Sr2N2H (C2/c)
functional: r2SCAN
average nearest-neighbor distance at the 8-coordinate Sr site: 2.742 Å

strontium disulfide (C2/c)
functional: r2SCAN
average nearest-neighbor distance at the 8-coordinate Sr site: 3.065 Å